Computed values

## Hf$_3$TiNb$_2$CoSb$_2$ (space group Amm2, no. 38)
r2SCAN meta-GGA results
bulk modulus K: 147 GPa

## molybdenum diarsenide (space group Cmc2$_1$, no. 36)
HSE06 hybrid DFT results
remark: doubtful: it includes the strain energy of another functional's geometry
formation energy per atom: -0.3 eV atom⁻¹

## inverse Heusler Mn$_2$CoGa(110) (space group F$\bar{4}$3m, no. 216), film thickness 8.0 Å
GGA-PBEsol results
remark: doubtful
net magnetization: 1.1 Bohr magnetons per atom

## Zr$_3$Al$_2$ intermetallic (space group P4$_2$/mnm, no. 136), (100)-oriented surface, film thickness 11.4 Å
r2SCAN meta-GGA results
near-Fermi-level density of states (DOS, window half-width ≈ 0.2 eV): 1.127 states/eV per atom

## orthorhombic iron disilicide, substitutional W on the Fe site (WFe) (site 2 of 2), substitution level 1/8
MACE-MPA-0+D3(BJ) (machine-learned potential) results
substitutional energy: 1.9 eV

## MnMo$_5$Ru$_2$C$_4$N$_4$ (space group Cm, no. 8), mid pair
PET-OMat-S (machine-learned potential) results
remark: doubtful: the cells may differ in a second way, such as a distortion that only some of them made, so their differences needn't come from the stated change
defect–defect interaction energy (negative if attractive): -0.397 eV

## lithium indium pyrophosphate (space group P2$_1$, no. 4), substitutional Mg on the Li site (MgLi), substitution level 1/6
GGA-PBEsol results
remark: doubtful: the cell isn't fully relaxed
substitutional energy: 1.2 eV

## NiAgAl$_3$ intermetallic (space group R3m, no. 160), (11$\bar{2}$0)-oriented surface, film thickness 4.2 Å
DFT-LDA results
remark: doubtful: the cells may differ in a second way, such as a distortion that only some of them made, so their differences needn't come from the stated change
near-Fermi-level density of states (DOS, window half-width ≈ 0.2 eV): 0.720 states/eV per atom

## La3FeC3 (space group Cmcm)
HSE03 results
near-Fermi-level density of states (DOS, window half-width ≈ 0.4 eV): 0.354 states/eV per atom
spin polarization around the Fermi energy: 9.83 %
largest local magnetic moment (spin contribution): 1.739 μ_B

## indium gallium aluminum antimonide (InGa$_2$Al$_3$Sb$_6$) (space group R3, no. 146)
GGA-PBEsol results
atomic volume: 30 Å³/atom

## In$_5$NP$_3$As(11$\bar{2}$0) (space group R3m, no. 160), film thickness 6.1 Å
GGA-PBEsol results
computed band gap: 0.6 eV

## zirconium telluride (Zr$_5$Te$_6$) (space group P$\bar{3}$m1, no. 164)
vdW-DF-cx results
remark: doubtful: it includes the strain energy of another functional's geometry
formation energy per atom: -0.9 eV atom⁻¹

## In$_2$GaP$_2$As (space group Cm, no. 8), substitutional Hg on the In site (HgIn) (next to 1 As and 3 P), substitution level 1/12
r2SCAN+rVV10 results
remark: doubtful: it includes the strain energy of another functional's geometry
substitutional energy: 1.6 eV

## platinum zinc germanide (Pt$_2$ZnGe$_2$) (space group P$\bar{3}$m1, no. 164), (10$\bar{1}$0)-oriented surface, film thickness 11.2 Å
r2SCAN meta-GGA results
mean nearest-neighbour (NN) spacing: 2.487 Å
film thickness t from the outermost nuclear positions: 9.943 Å
minimum distance between any two atoms: 2.392 Å

## Al$_2$B$_5$N$_7$ (space group Cm, no. 8), neutral vacant N site (VN) (site 4 of 4), 42-atom supercell, elemental reference states
optB88-vdW results
remark: doubtful: it includes the strain energy of another functional's geometry
E$_{form}$: 7.3 eV

## barium silver arsenide (BaAg$_4$As$_2$) (space group P4$_2$/mnm, no. 136)
HSEsol results
near-Fermi-level density of states (DOS, window half-width ≈ 0.4 eV): 0.153 states/eV per atom

## WMo$_{11}$ intermetallic (space group Immm, no. 71)
optB88-vdW results
near-Fermi-level density of states (DOS, window half-width ≈ 0.4 eV): 0.679 states/eV per atom

## Mg$_3$Zn$_2$Sn intermetallic (space group P4/mmm, no. 123), neutral Mg antisite on the Sn site (MgSn), 54-atom supercell, elemental reference states
PET-MAD-S 1.6 (machine-learned potential) results
E$_{form}$: -0.3 eV

## elpasolite Rb$_2$NaCuF$_6$
HSE06 hybrid DFT results
net magnetization: 0.2 Bohr magnetons per atom

## H2MnOCl2 (space group Pnma), P substituting for O, 25% P
SCAN results
remark: doubtful: the moment doesn't fit the electron count, so bands are partly filled on this k-mesh
computed widest band gap in the vicinity of the Fermi level: 0.620 eV
computed electronic gap between occupied and empty levels: 0.000 eV

## CaLaAuZn (space group F-43m), (110) surface, 10.3 Å film
HSE06 hybrid DFT results
vacuum work function: 3.0 eV

## KNaZnO2 (space group C2/c), (010) surface, 9.6 Å film
GGA-PBEsol results
ionization potential (IP): 2.5 eV

## Sb$_2$SeTe$_2$ (space group P2/m, no. 10), two-dimensional structure, 1 layer thick
r2SCAN+D3(BJ)-ATM+SOC results
remark: doubtful: it includes the strain energy of another functional's geometry
formation energy per atom: -0.1 eV atom⁻¹

## CsRbAg2HfSe4 (space group P2)
PBEsol0 results
computed widest band gap in the vicinity of the Fermi level: 3.217 eV
computed electronic gap between occupied and empty levels: 3.217 eV

## Ca$_2$Pt$_2$Sn intermetallic (space group C2/m, no. 12), substitutional In on the Sn site (InSn), substitution level 1/6
GGA-PBEsol results
substitutional energy: 0.4 eV

## PdAg$_2$ intermetallic (space group Pnma, no. 62), (001)-oriented surface, film thickness 9.1 Å
optB88-vdW results
remark: doubtful
vacuum work function: 4.8 eV

## barium nickel silicide (BaNi$_2$Si) (space group P6$_3$/mmc, no. 194), (10$\bar{1}$0)-oriented surface, film thickness 13.9 Å
HSE12 results
remark: doubtful: it includes the strain energy of another functional's geometry
surface energy: 1.2 J/m^2

## Heusler FeCo2In (space group Fm-3m)
DFT-LDA results
near-Fermi-level density of states (DOS, window half-width ≈ 0.4 eV): 0.828 states/eV per atom
spin polarization around the Fermi energy: -42.32 %
largest local magnetic moment (spin contribution): 2.757 μ_B

## YZrZn (space group Cmcm), neutral Ar interstitial, 36-atom cell, from the pure elements
PET-OMat-S (machine-learned potential) results
E$_{form}$: 2.9 eV

## Ti$_3$TaC$_2$N$_2$ (space group R$\bar{3}$m, no. 166)
r2SCAN meta-GGA results
lattice parameter a: 3.057 Å
unit-cell parameter c: 29.89 Å

## barium niobium oxide (Ba$_2$Nb$_5$O$_9$) (space group P4/mmm, no. 123)
r2SCAN+SOC results
near-Fermi-level density of states (DOS, window half-width ≈ 0.4 eV): 0.175 states/eV per atom

## MgAg2SiSSe3 (space group Cm), (010) surface, 4.1 Å film
GGA-PBEsol results
electron affinity: 3.4 eV